Calculated properties

DFT-PBE gives 6H-silicon carbide [P63mc, #186] (P63mc starting geometry (form 2)) an energy per atom referenced to the P3m1 structure of -0.23 meV atom⁻¹.

DFT-PBE gives CdHgSe2 [P-4m2] an energy per atom referenced to the P3m1 structure of -2.51 meV atom⁻¹.